Formula & Symmetry & Theory & Cell volume per atom [Å^3/atom] \\
\hline
Nb$_{2}$Al & I4/mmm & DFT (r2SCAN) & 17.4 \\